DFT results

Task: estimate the r2SCAN result for Sr2Ir3Ge5 (Ibam).
Answer: plasma frequency 2.78 eV, square root of the mean-square Fermi velocity 3.93 ×10⁵ m/s, λ × ρ0 26.7 ×10⁻¹⁶ Ω m², smallest principal plasma frequency 2.72 eV, max. plasma freq. 2.84 eV and figure of merit ρλ along the optimal transport axis 24.9 ×10⁻¹⁶ Ω m²

Q: What does r²SCAN shifted to the HSE06 gap give for orthorhombic lanthanum pentaphosphate (LaP5O14) (Pmna)?
A: The static refractive index n(0) is 1.59, the high-frequency dielectric constant is 2.53, the real part of the complex refractive index at 589 nm is 1.60, the birefringence in the long-wavelength limit is 0.021, the Δn at 589 nm is 0.022 and the νd is 81.

Task: estimate the r2SCAN result for CaY2Se3 (P-3m1).
Answer: volume-normalised absorption cross-section of a small spherical particle in water over 400–700 nm 33 μm²/μm³ and volume-normalised absorption cross-section of a small spherical particle in water over 700–1350 nm 13 μm²/μm³

Q: What does r²SCAN+U give for monoclinic Rb3PuCl6 (P21/c)?
A: The per-atom electron population of the occupied Rb(4p) states is 6.0, the rubidium 4p band centre (filled states only, valence band top at zero) is -10.19 eV, the per-atom electron population of the occupied Pu(6d) states is 1.8, the per-atom electron population of the occupied Pu(5f) states is 5.2, the plutonium 5f band centre (filled states only, valence band top at zero) is -0.54 eV and the per-atom electron population of the occupied Cl(3p) states is 5.6.

Task: estimate the r2SCAN result for hexagonal La3RhIrPtSn3 (P-6).
Answer: average La Bader charge 1.48 e, average Rh Bader charge -1.07 e, average Ir Bader charge -1.63 e, average Pt Bader charge -1.50 e and average Sn Bader charge -0.08 e

Q: What does r²SCAN+rVV10 give for trigonal RbMgAlCl6 (P-31c)?
A: The electron effective mass for density of states calculations is 0.51 m₀, the effective density of states at the conduction band edge at 300 K is 9.1e+18 cm⁻³, the E_CB2 − E_CB1 is 0.44 eV, the hole eff. mass is 6.1 m₀, the hole density-of-states effective mass is 15 m₀ and the effective density of states at the valence band edge at 300 K is 1.4e+21 cm⁻³.

Task: estimate the r²SCAN+rVV10 shifted to the HSE06 gap result for monoclinic CaMgBr4 (P2/m).
Answer: static refractive index n(0) 1.81, high-frequency dielectric constant 3.27, real part of the complex refractive index at 589 nm 1.84, birefringence in the long-wavelength limit 0.032, Δn at 589 nm 0.035 and νd 35

Q: What does r2SCAN give for Fe2AsSe3 (Pm)?
A: The volume is 16 Å^3/atom.

Q: What does r2SCAN give for Ba2SrTi3O9 (Cmm2)?
A: The me* is 0.70 m₀.

Task: estimate the r2SCAN result for tetragonal Ca2Pd2Au5In (P4/mbm).
Answer: 3d-projected local density of states at the Fermi level per eV per calcium atom 0.19, 4d-projected local density of states at the Fermi level per eV per palladium atom 0.18, 5d-projected local density of states at the Fermi level per eV per gold atom 0.071, 5s-projected local density of states at the Fermi level per eV per indium atom 0.088 and 5p-projected local density of states at the Fermi level per eV per indium atom 0.41

Task: estimate the r2SCAN result for tetragonal SrIr2GaSi (P4/nmm).
Answer: 4d-projected local density of states at the Fermi level per eV per strontium atom 0.28, 5d-projected local density of states at the Fermi level per eV per iridium atom 0.30, 4s-projected local density of states at the Fermi level per eV per gallium atom 0.061, 4p-projected local density of states at the Fermi level per eV per gallium atom 0.33 and 3p-projected local density of states at the Fermi level per eV per silicon atom 0.19

Q: What does r2SCAN give for monoclinic Ag2CrTi2S6 (C2/m)?
A: The hole effective mass along [010] is 0.82 m₀ and the hole effective mass along the a axis is 8.4 m₀.

Q: What does r2SCAN give for cubic Pd3AuB (Pm-3m)?
A: The Fermi-level density of states is 0.090 per eV per atom.

Task: estimate the r2SCAN result for Pd2Ag2Al (I4/mmm).
Answer: interband imaginary permittivity ε″ at 3 eV 6.4 and interband imaginary permittivity ε″ at 5 eV 5.4

Task: estimate the r2SCAN result for hexagonal LaY2In6 (P6/mmm).
Answer: per-atom electron population of the occupied La(5d) states 2.4, mean energy of the filled lanthanum 5d states measured from the Fermi level -1.96 eV, per-atom electron population of the occupied La(4f) states 0.1, mean energy of the filled lanthanum 4f states measured from the Fermi level -1.37 eV, per-atom electron population of the occupied Y(4d) states 2.1 and mean energy of the filled yttrium 4d states measured from the Fermi level -1.92 eV

Q: What does r²SCAN+U give for monoclinic Ra3TiNb2O9 (C2/m)?
A: The volume is 14 Å^3/atom.

Q: What does r2SCAN give for tetragonal GdFe2B2 (I4/mmm)?
A: The NN Fe–B separation is 2.06 Å and the NN Gd–B separation is 2.84 Å.

Q: What does r2SCAN give for hexagonal Nb2Co12P7 (P-6)?
A: The average Nb Bader charge is 1.43 e, the average Co Bader charge is 0.14 e and the average P Bader charge is -0.65 e.

Task: estimate the r2SCAN result for tetragonal NiPt6Ga (P4/mmm).
Answer: DOS at EF with SOC 1.01 per eV per atom

Q: What does r²SCAN+SOC give for SrAu2SiS4 (I222)?
A: The valence-band spin splitting Δv is 12 meV, the valence-band spin-splitting coefficient α is 0.24 eV Å, the conduction-band spin splitting is 8 meV and the spin-splitting strength α in the conduction band is 0.24 eV Å.

Task: estimate the r2SCAN result for monoclinic Ga(SO4)F (C2/c).
Answer: me* 0.50 m₀

Task: estimate the r2SCAN result for Hf2FeRh (P4/mmm).
Answer: average interband ε₂ between 800 and 2500 nm 26

Task: estimate the r2SCAN result for TbOsGa3 (Pm-3m).
Answer: per-atom electron population of the occupied Ga(4p) states 2.0 and mean energy of the filled gallium 4p states measured from the Fermi level -3.45 eV

Q: What does r2SCAN give for tetragonal CrRh5P (P4/mmm)?
A: The NN Rh–P separation is 2.37 Å, the NN Cr–Rh separation is 2.68 Å and the nearest-neighbour spacing d(Rh–Rh) is 2.68 Å.